Computed values

Zr2CN (space group P4/mmm), +3% biaxial strain in the (100) plane, other dimensions held by PET-MAD-S 1.6 (machine-learned potential) => lowest optical-branch frequency at the BZ center (negative for an imaginary mode) 175.0 cm-1
WMoS4 (space group P-6m2), +0.75% biaxial strain in the (0001) plane by GFN1-xTB (tight binding) (remark: doubtful: it relaxed to a cell whose proportions differ from the given one's by over 8%) => lowest optical-branch frequency at the BZ center (negative for an imaginary mode) 22.34 cm-1
Al2As3Ga (space group No. 119), uniaxially strained by +2% along [001] by GGA-PBEsol => lowest optical-branch frequency at the BZ center (negative for an imaginary mode) 77.69 cm-1
K2Se (space group No. 194), pressurized to 0.5 GPa by PET-OMAD-S (machine-learned potential) => lowest optical-branch frequency at the BZ center (negative for an imaginary mode) 69.92 cm-1
ordered Mg0.25Zn0.75O (space group No. 156), under biaxial strain of +2.4% in the (11-20) plane, other dimensions fixed by GGA-PBEsol => lowest optical-branch frequency at the BZ center (negative for an imaginary mode) 72.18 cm-1
CGeSi2 (space group No. 115) by GGA-PBEsol => lowest optical-branch frequency at the BZ center (negative for an imaginary mode) 138.7 cm-1
BrClZr (space group No. 129), lattice parameters set to TiBrCl values by GGA-PBE => lowest optical-branch frequency at the BZ center (negative for an imaginary mode) -120.7 cm-1
ordered Ge0.875Si0.125 (space group No. 38), applied [001]–[100] shear of +4.5% by PET-OMAD-S (machine-learned potential) => lowest optical-branch frequency at the BZ center (negative for an imaginary mode) 57.27 cm-1
AlNaSi (space group No. 129), ε_biax = +0.75% in the (001) plane by LDA => lowest optical-branch frequency at the BZ center (negative for an imaginary mode) 115.4 cm-1
SnO2 (space group P6222) by GGA-PBE => lowest optical-branch frequency at the BZ center (negative for an imaginary mode) -93.54 cm-1, mean high-frequency relative permittivity 3.100, directionally averaged long-wavelength refractive index 1.761 [measured: SnO2 (rutile, P42/mnm): electronic permittivity 4; SnO2 (tetragonal, P42/mnm): refractive index 1.997 (293 K)]
hcp Pd (space group No. 194) by PET-MAD-S 1.6 (machine-learned potential) => lowest optical-branch frequency at the BZ center (negative for an imaginary mode) 71.37 cm-1
ordered Mg0.5Zn0.5O (space group No. 26), uniaxially strained by -1.6% along [100] by GGA-PBEsol => lowest optical-branch frequency at the BZ center (negative for an imaginary mode) 91.81 cm-1
Bi2SeTe2, two-dimensional structure, isotropic in-plane strain of +0.8% by PET-MAD-S 1.6 (machine-learned potential) => lowest optical-branch frequency at the BZ center (negative for an imaginary mode) 32.57 cm-1
VZr7 (space group No. 187) by PET-OMat-S (machine-learned potential) => lowest optical-branch frequency at the BZ center (negative for an imaginary mode) 32.60 cm-1
NbTi2Si2Ge (space group P2/m) by PET-MAD-S 1.6 (machine-learned potential) => lowest optical-branch frequency at the BZ center (negative for an imaginary mode) 22.37 cm-1
S2Sn, two-dimensional structure, uniaxial Δa/a0 = +1%, with a the shortest lattice vector by GGA-PBE => lowest optical-branch frequency at the BZ center (negative for an imaginary mode) 185.8 cm-1
Si2GeSn (space group Pmm2) by GGA-PBEsol => lowest optical-branch frequency at the BZ center (negative for an imaginary mode) 72.58 cm-1
PtSe2, sheet by PET-MAD-S 1.6+D3(BJ) (machine-learned potential) => lowest optical-branch frequency at the BZ center (negative for an imaginary mode) 162.0 cm-1
Pb2HfTiO6 (space group Pmm2) by GGA-PBE => lowest optical-branch frequency at the BZ center (negative for an imaginary mode) -45.35 cm-1
HfS3Sr (space group No. 156) by GGA-PBE => lowest optical-branch frequency at the BZ center (negative for an imaginary mode) 81.52 cm-1
B4P2AsSb (space group Cm) by PET-MAD-S 1.6 (machine-learned potential) => lowest optical-branch frequency at the BZ center (negative for an imaginary mode) 135.7 cm-1
InGaSeTe (space group P-6m2), +1% biaxial strain in the (0001) plane, other dimensions held by PET-OMat-S+D3(BJ) (machine-learned potential) => lowest optical-branch frequency at the BZ center (negative for an imaginary mode) 16.11 cm-1
MoRuSi (space group No. 216) by PET-OMat-S (machine-learned potential) => lowest optical-branch frequency at the BZ center (negative for an imaginary mode) 232.7 cm-1
BaMgOS (space group No. 160) by MACE-MPA-0 (machine-learned potential) => lowest optical-branch frequency at the BZ center (negative for an imaginary mode) 65.28 cm-1